BiSbTeO6 (P-31c) by r²SCAN shifted to the HSE06 gap with spin–orbit coupling => calculated onset above band gap 0.27 eV, onset of direct absorption at 10 per μm 2.54 eV, direct absorption at 589 nm 0.53 per μm, efficiency of an ideal solar cell 0.5 μm thick by direct absorption 16.6 %
rhombohedral BaY(BO<sub>3</sub>)<sub>2</sub> (No. 148) by r²SCAN => magnetisation 0.081 T, spin polarisation at Fermi level -100 %
tetragonal MnPd<sub>6</sub>Au (No. 123) by r²SCAN => largest spin moment within a sphere 4.18 μB
UFeH6 (C2/m) by r²SCAN => calculated least direct gap 0.38 eV, calculated band gap with spin-orbit coupling 0.34 eV
trigonal NaInPaCl<sub>6</sub> (No. 163) by r²SCAN+rVV10 => energy above hull 18 meV/atom, cohesive energy 4.02 eV/atom, density 3.43 g/cm³, formation energy with spin-orbit coupling -1.957 eV/atom
tetragonal Pd<sub>3</sub>PtAu<sub>2</sub> (No. 123) by r²SCAN => formation energy -0.1 eV per atom
monoclinic Ba<sub>2</sub>CuF<sub>7</sub> (No. 15) by r²SCAN => mean Bader charge (Ba) 1.74 e, mean Bader charge (Cu) 1.59 e, mean Bader charge (F) -0.72 e
monoclinic Na<sub>4</sub>Pu<sub>3</sub>WN<sub>8</sub> (No. 12) by r²SCAN => volume 14 Å³ per atom
hexagonal PrPdZn (No. 189) by r²SCAN => unscreened plasma energy of free electrons 3.67 eV, least unscreened plasma energy over polarisations 3.18 eV, lowest plasmon 11.63 eV, plasmonic quality −ε1/ε2 at 633 nm 0.27, sunlight absorbed by an opaque piece 38 %, daylight through a 10 nm film 29 %
Rb3IO5 (Cmcm) by r²SCAN shifted to the HSE06 gap => refractive index at 589 nm (along a) 1.71, refractive index at 589 nm (along b) 1.68, refractive index at 589 nm (along c) 1.70
tetragonal YMo<sub>2</sub>Ga<sub>2</sub> (No. 139) by r²SCAN => formation energy -0.4 eV per atom
tetragonal LaScAu (No. 129) by r²SCAN => electrons per atom (filled shells, La 5d) 2.4, band centre from the Fermi level (filled shells, La 5d) -1.24 eV, electrons per atom (filled shells, La 4f) 0.1, band centre from the Fermi level (filled shells, La 4f) -1.51 eV, electrons per atom (filled shells, Sc 3d) 1.8, band centre from the Fermi level (filled shells, Sc 3d) -1.67 eV
tetragonal Ni<sub>5</sub>AuZn<sub>4</sub> (No. 123) by r²SCAN => states at Fermi level with spin-orbit coupling 0.53 per eV per atom
tetragonal BaSiP<sub>2</sub> (No. 122) by r²SCAN+rVV10 => gap slope with pressure -89.6 meV/GPa, calculated gap slope with log volume 4.97 eV, calculated least direct gap slope with log volume 4.97 eV, hydrostatic bulk modulus 55.5 GPa
tetragonal La<sub>2</sub>Pt<sub>3</sub>InSn<sub>4</sub> (No. 115) by r²SCAN => states at the Fermi level per eV per atom of its element (La 5d) 0.48, states at the Fermi level per eV per atom of its element (La 4f) 0.11, states at the Fermi level per eV per atom of its element (Pt 5d) 0.18, states at the Fermi level per eV per atom of its element (In 5s) 0.042, states at the Fermi level per eV per atom of its element (In 5p) 0.14, states at the Fermi level per eV per atom of its element (Sn 5s) 0.047
LiCr(CO3)(SO4) (P21) by r²SCAN+U => hole mass (along b) 4.2 m_e, hole mass (at 3° from a) 42 m_e